Computed values

cubic HfAg₂SO₆ in Fm3̄m, under an applied pressure of 10 GPa
functional: LAK
theoretical band gap: 3.0 eV

triclinic CuSiF₆ in P1̄
functional: DFT (r2SCAN)
volume: 11 Å³/atom

TaV2Ni6Hg3 in Cmmm, on the lattice of TaV2Ni6Zn3
functional: AM05
density of states within about 0.4 eV of the Fermi level: 0.686 states/eV per atom

monoclinic MoNb in C2/m
functional: optPBE-vdW
volume: 17 Å³/atom

RbLiCuAs in P21/m, +3% biaxial strain in the (001) plane, other dimensions held
functional: DFT (r2SCAN)
hole mass (harmonic mean over directions): 0.498 m_e
energy relative to the unstrained cell: 8.792 meV/atom
mean in-plane stress, positive in tension: 1.814 GPa

trigonal Hf₆C in P3̄1m
functional: DFT-PBEsol
bulk modulus: 125 GPa

orthorhombic WS₃ in Pbcn
functional: DD-r2SCANH
theoretical band gap: 1.3 eV

In4NP2As in C2
functional: optPBE-vdW
remark: doubtful: it includes the strain energy of another functional's geometry
energy of formation: -0.1 eV/atom

tetragonal In₅NAs₄ in I4/mmm
functional: GFN1-xTB (tight binding)
volume: 18 Å³/atom

tetragonal Fe₄CrV₅ in P4/mmm
functional: DFT (r2SCAN)
remark: doubtful; without LO-TO splitting
top optical phonon: 300 cm-1

monoclinic Ni₃Au₇ in C2/m
functional: DFT (r2SCAN)
density: 16.68 g/cm³
lattice constant a: 14.19 Å
mean distance from the Au site to its 12 nearest neighbours: 2.808 Å

orthorhombic TaP in Cmcm, (001)-plane biaxial strain: -1%
functional: DFT (r2SCAN)
reflectance at 589 nm: 51.03 %
refractive index at 589 nm: 3.399
extinction coefficient at 589 nm: 2.901
refractive index at 193 nm: 2.318
extinction coefficient at 193 nm: 2.543

zavaritskite (BiOF) in P4/nmm
functional: DFT-PBEsol
density: 8.949 g/cm³
mean distance to the nearest neighbour: 2.417 Å
lattice constant a: 3.970 Å
lattice constant c: 5.744 Å
mean distance from the Bi site to its 8 nearest neighbours: 2.455 Å
observed: density 9.1 g/cm³ (E0_1 type), a = 3.75 Å (tP6)

C4H4FN3O in P21/c, at 2 GPa
functional: DD-r2SCANH
theoretical smallest direct gap: 6.119 eV

PbHg2MgTe4 in R3m
functional: LAK
hole mass (harmonic mean over directions): 0.187 m_e

monoclinic TaAsP in P2/c, under uniaxial strain of +1.6% in the [010] direction, other dimensions fixed
functional: DFT (r2SCAN)
mean distance to the nearest neighbour: 2.525 Å
shortest distance from P to its first shell of neighbours: 2.250 Å
longest distance from P to its first shell of neighbours: 3.002 Å